Simulation summary

Q: What does ωB97X-D3(BJ) give for the prereaction complex for HfCl4(g) + Si(NH2)3(g) → HfCl3(g) + SiCl(NH2)3(g) (doublet; second reactant: a molecular model of a K centre, which is a threefold Si with an unpaired electron; surface modeled: silicon nitride)?
A: The S − S(separated reactants) at 298 K and 1 bar is -181.4 J/(mol K), the Hf–N bond length for the shorter additional bond between the two reactants is 2.38 Å, the MBO(Hf–N) for the shorter additional inter-reactant bond is 0.42, the length of the longer additional bond between the reactants (Hf-N) is 2.39 Å, the Hf–N Mayer bond order (longer extra bond linking the reactants) is 0.41 and the overall charge on the first reactant's atoms by Hirshfeld (stockholder) partitioning is -0.41 e.

Task: estimate the rev-vdW-DF2 result for the reaction MoH2(cyclo[CCHCHCHCH])(Cp)* → MoH2(Cp)* + cyclo[CCHCHCHCH]* on Mo(110) (remark: this method missed its lab check).
Answer: forward barrier E_a,fwd, referenced to the adsorbed reactant 0.75 eV

Task: estimate the HSE06 on r²SCAN geometries result for glide on (111) with slip vector 1/6[11-2] in GaAs (space group F-43m, No. 216) (glide set, n = 2×10²⁰ cm⁻³) (remark: not checked against measurements).
Answer: unstable stacking-fault energy, relaxed only along the normal 1341 mJ/m² and GSFE at full slip (normal relaxation only) 45.1 mJ/m²

Task: estimate the rev-vdW-DF2 result for the CH2C adsorbate on Ru(10-11) (remark: this method missed its lab check).
Answer: formation energy with CH4(g) and H2(g) as reference states 1.14 eV

Q: What does CCSD(T)//ωB97X-D3(BJ) give for gaseous IrO2F2 (name: difluorodioxoiridium) (remark: not checked against measurements; a large triples correction)?
A: The vertical ionisation energy (VIE) is 10.58 eV.

Task: estimate the ωB97X-D3(BJ) result for gaseous ScCl3⁻ (doublet, anion of: scandium trichloride).
Answer: zero-point energy 0.080 eV

Q: What does r²SCAN on HSE06 geometries give for S(Si) in c-Si (charge +1, spin 1/2, about C3v symmetry, nucleus: Si with 4 Si at 2.35 to 2.37 Å, 2.35 Å from the atom with the most spin, mean of 9 alike) (remark: the isotropic part lacks core polarization)?
A: The Si-29 contact hyperfine constant is 6.55 MHz and the anisotropic HF interaction constant b for ²⁹Si (defined by A∥ = a + 2b) is 0.30 MHz.

Q: What does rev-vdW-DF2 give for the atomic Cl adsorbate on the Rh(100) slab (Cl areal density 1.7 nm⁻², minimum-energy site) (remark: this method missed its lab check on pure metals)?
A: The adsorption energy (Cl taken from gaseous HCl minus ½ H2, negative if exothermic) is -1.57 eV.

Task: estimate the LDA result for Ruddlesden-Popper Sr2TiO4 with 2 K for Sr and 2 Ta for Ti in 4 formula units (lowest arrangement found, stress-free, space group P4mm, the ideal Ruddlesden-Popper cell's axes a ≤ b) (remark: not checked against measurements; functionals disagree on whether it's polar; its symmetry isn't settled; includes local shifts around the defects).
Answer: mean Ti polar displacement ⟨u_a⟩ 0.000 Å, average Ti polar off-centering along b 0.000 Å and site-averaged Ti polar displacement δ_c 0.028 Å

Q: What does r²SCAN+rVV10 give for polar orthorhombic (space group No. 29) ZrO2 co-substituted with La (3.12% of cation sites) and Al (3.12% of cation sites) plus compensating O-site vacancies (1.56% of O sites) (stress-free, one Zr30LaAlO63 SQS, monodomain, 1 = long axis, 3 = polarization direction with fluorite as the nonpolar reference) (remark: not checked against measurements)?
A: The elastic stiffness C44 is 84 GPa, the elastic stiffness C55 is 84 GPa and the elastic stiffness C66 is 114 GPa.

Task: estimate the r²SCAN+rVV10 result for wurtzite AlN:Zr with 6.25% cation-site substitution and 2.08% of cation sites vacant for charge compensation ((0001)-oriented film at -3% biaxial strain, single Al44Zr3N48 special quasirandom structure, monodomain) (remark: not checked against measurements).
Answer: elastic stiffness C11 413 GPa, elastic stiffness C12 181 GPa, elastic stiffness C13 124 GPa, elastic stiffness C33 364 GPa and elastic stiffness C44 97 GPa

Task: estimate the scalar-relativistic Hartree-Fock result for an isolated pair of neutral Tc and Sn atoms (lowest electronic state found, classical scattering by the repulsive part of the potential, by centre-of-mass energy) (remark: not checked against measurements).
Answer: diffusion cross-section Q⁽¹⁾ at E = 100 eV 5.49 Å², diffusion cross-section Q⁽¹⁾ at E = 300 eV 3.40 Å², diffusion cross-section Q⁽¹⁾ at E = 1000 eV 1.88 Å² and diffusion cross-section Q⁽¹⁾ at E = 3000 eV 1.03 Å²

Q: What does r2SCAN give for a Ga atom (bonded to 4 O; 3.96 Å from the defect) (the higher in coupling of 2 such) at an O vacancy holding two H (charge 0; as two H on metals; the missing O was bonded to 3 In and 1 Zn; nearest metals In at 2.1 Å, Zn at 2.3 Å, In at 2.5 Å, In at 2.6 Å and Zn at 3.4 Å) in a-InGaZnO (In:Ga:Zn = 1:1:2) (remark: such values missed their lab check; a learned potential made the glass; includes a lasting rearrangement of the glass)?
A: The C_Q (e²qQ/h) of ⁷¹Ga is -13.7 MHz and the η_Q is 0.48.

Q: What does transition-state theory on optB88-vdW//r²SCAN+rVV10 give for the reaction Mo(CO)6 → Mo(CO)5* + CO* at a full inhibitor layer of acetylacetone (enol) (bound by Hacac → C5H7O2* + ½ H2; 2.7 per nm²) on bare W(110) (1.48 nm² cell, gas at 10 Pa) (remark: not checked against measurements; from a constrained structure, not a true saddle; other bonds change too; the inhibitors move aside, over an unknown barrier; the product can fall back, so it assumes a further step that takes 1 s; the top may be a constrained point on the way into the layer; with estimated vibrations)?
A: The log10 of the net rate per site in s⁻¹ at 150 °C, ignoring competing reactions is -25.8, the log10 of the net rate per site in s⁻¹ at 250 °C, ignoring competing reactions is -21.3 and the log10 of the net rate per site in s⁻¹ at 350 °C, ignoring competing reactions is -19.4.

Task: estimate the r2SCAN result for an In atom (with a share of the trapped electrons; neighbours O at 2.16, 2.19, 2.24, 2.28 and 2.36 Å; nearest metal In at 3.07 Å; 1.8 Å from the defect) at an O vacancy (charge 0; the missing O was bonded to 4 In; nearest metals In at 1.6 Å, In at 1.8 Å, In at 2.4 Å, In at 2.5 Å and In at 3.7 Å) in glassy In2O3 (remark: a learned potential made the glass).
Answer: Δn_s in the atomic sphere relative to the same atom without the defect 0.07

Task: estimate the rev-vdW-DF2 result for an ordered monolayer of the thiol C8H18S (R-SH → RS* + ½ H2, R = octyl) on bare Ag(111) surface (3.97 molecules/nm², 2 per cell) (remark: not checked against measurements).
Answer: Φ_bare 4.80 eV